First-principles data

## Hf1 O6 Zr2 in P4$_2$/nmc
r2SCAN, of the electrons alone, at long wavelengths results
refractive index: 2.228
birefringence: 0.125

## kyawthuite (BiSbO4) in C2/c
r2SCAN, of the electrons alone, at long wavelengths results
refractive index: 2.235
birefringence: 0.104

## Al1 O9 P3 in P2$_1$/c
r2SCAN, of the electrons alone, at long wavelengths results
refractive index: 1.433
birefringence: 0.009
expt.: Al1 O9 P3 (amorphous): refractive index = 1.531 (at 546.06 nm, melt-quenched glass)

## C2 F2 O6 Pb3 in C2
r2SCAN, of the electrons alone, at long wavelengths results
refractive index: 1.986
birefringence: 0.223